Computed values

* chromium molybdenum fluoride CrMoF6 (R-3), vanadium substitutional on Mo, 1 in every 4 substituted: HISS computed widest gap near the Fermi level 3.693 eV, computed gap between filled and empty levels 3.693 eV, net spin moment of the cell 23 μB, largest spin moment on one atom 2.607 μB
* PtS3SeSn (C2/m), Al_Pt, 1 in every 8 substituted: r²SCAN computed widest gap near the Fermi level 0.942 eV, computed gap between filled and empty levels 0.000 eV
* CdI2-type SiS2 (P-3m1), C substituting for S, 1 in 48: Hartree-Fock+SOC computed widest gap near the Fermi level 8.250 eV, computed gap between filled and empty levels 8.250 eV
* CdSb2Se4 (C2/m), Bi_Sb, 1 in every 12 substituted: r2SCAN+D3(BJ)-ATM computed widest gap near the Fermi level 0.810 eV, computed gap between filled and empty levels 0.810 eV